DFT results

ordered As₂Se₀.₅S₂.₅ in Cm, No. 8 / HSE06+D3(BJ) (remark: doubtful: it includes the strain energy of another functional's geometry) / E_mix (ref. As₂Se₃ and As₂S₃, both C2/m): 0.360 meV per atom
As₂Se₂S in C2/m, No. 12 / HSE06+D3(BJ) (remark: doubtful: it includes the strain energy of another functional's geometry) / E_mix (ref. As₂Se₃ and As₂S₃, both C2/m): 14.75 meV per atom